compound; symmetry; method; result
B2Co3Sm; P6/mmm; PBEsol+DMFT; "long-time d-shell moment in the paramagnet (maximum over sites) 0.138 μB; largest instantaneous d-shell moment m_inst 1.417 μB; quasiparticle mass enhancement 1.338"
Ti2SnS6; P-3m1; B3LYP; computed band gap 1.41 eV
Mg6SSeTe4; P3m1; GGA-PBEsol; cell volume per atom 30.1 Å³/atom
Al5CuNbRu5; I-4m2; GGA-PBEsol; formation energy from the elements -0.60 eV atom⁻¹